Computed values

Q: What does DFT-r2SCAN give for the (021) surface of Zr2CdIn in Cmmm (remark: on (021), with the saddle 0.28 eV below the gas)?
A: The dissociative adsorption barrier of gas-phase NH3 (r2SCAN) is 0.00 eV.

Task: estimate the r2SCAN, for its lowest face result for LuInO3 in P63cm.
Answer: specific surface energy 1.04 J/m^2 and ionization potential of the surface 5.95 eV

Q: What does DFT-r2SCAN give for tetragonal Zn2K3HF6 in I4/mmm, no. 139?
A: The compression modulus is 58 GPa.

Task: estimate the DFT-r2SCAN result for rhombohedral Mo2Nb3Ta2 (20-25) in R-3m, no. 166.
Answer: work function φ 3.86 eV

Task: estimate the HSE06+D3 result for orthorhombic NaSi2N3 in Cmc2_1, no. 36.
Answer: magnetization M 0.00 μB per atom

Task: estimate the DFT-r2SCAN result for orthorhombic Mo13V3 in Amm2, no. 38.
Answer: r²SCAN ΔE_ads(H) -0.91 eV, r2SCAN-calculated adsorption energy E_ads for OH -1.718 eV and ΔE(H*) − ΔE(OH*) computed with r2SCAN 0.81 eV

Q: What does DFT-r2SCAN give for iota-phase Ce7O12?
A: The formation energy from the elements is -3.75 eV atom⁻¹.

Task: estimate the DFT-r2SCAN result for the (210) surface plane of orthorhombic Zn2SnO4 (dizinc stannate) in Pnma, no. 62.
Answer: surface energy per unit area 0.67 J/m^2

Task: estimate the DFT-HSE06 result for monoclinic RbSbCl6 (rubidium hexachloroantimonate(V)) in C2/c, no. 15.
Answer: calculated min. direct gap 3.40 eV

Q: What does DFT-HSE06 give for CsAgZrTe3 in Cmcm?
A: The calculated min. direct gap is 0.25 eV and the calculated E_g^SOC is 0.05 eV.

Q: What does DFT-r2SCAN give for orthorhombic Mo3W2Si3 (121) in Ibam, no. 72?
A: The surface energy per unit area is 2.49 J/m^2.

Task: estimate the DFT-r2SCAN result for tetragonal Cu4CaP2 in P4_2/mnm, no. 136.
Answer: formation energy from the elements -0.52 eV atom⁻¹

Q: What does r2SCAN+rVV10 give for InAsS4 in I-4?
A: The energy of the self-trapped hole level above the valence band maximum is 0.52 eV and the self-trapping energy for holes is 0.03 eV.

Q: What does the study of a defect (r2SCAN+rVV10, against HSE06's band edges) give for Pb on the Bi site in tetragonal CoBiC3O3 in I4_1/amd, no. 141?
A: The mid-gap defect formation energy in the most favourable chemical-potential limit is 0.61 eV.

Task: estimate the r2SCAN+rVV10 result for the (10-14) surface of CrTiN2 in R-3m.
Answer: work function φ 3.28 eV

Q: What does DFT-r2SCAN give for monoclinic ZnCu18Sr17P18 (111) in C2, no. 5?
A: The surface energy per unit area is 0.88 J/m^2.

Q: What does DFT-r2SCAN give for the (311) surface of cubic Laves phase LaAl2 in Fd-3m?
A: The surface energy per unit area is 1.14 J/m^2.

Task: estimate the DFT-r2SCAN result for Sc4Ni2In5 in P2/m.
Answer: magnetization M 0.00 μB per atom

Task: estimate the DFT-r2SCAN result for interstitial Ne in Cu13Ge2 in P-1 (remark: with the framework broken).
Answer: Ne–host binding energy for a single guest atom -5.09 eV

Task: estimate the DFT-r2SCAN result for orthorhombic Ir3ZrMg2 in Cmmm, no. 65.
Answer: calculated band gap 0.00 eV

Q: What does DFT-HSE06 give for Sc2CSe in R-3m?
A: The V/N is 16.2 Å³/atom.

Q: What does RPBE give for the (0001) surface plane of rhombohedral ZrB (zirconium monoboride) in R-3m, no. 166?
A: The OH adsorption energy (RPBE) is -2.36 eV.

Q: What does DFT-r2SCAN give for hexagonal ScNaS2 in P6_3/mmc, no. 194 (spin polarization neglected)?
A: The formation energy from the elements is -2.00 eV atom⁻¹.

Q: What does r2SCAN+rVV10 give for AuGeTe in P-3m1?
A: The exfoliation energy is 44.4 meV/Å^2 and the exfoliation energy per unit area without the van der Waals term is 15.47 meV/Å^2.